Ag4Pd4Ge (I4/mmm) by HSE12s → volume 16.2 Å³ per atom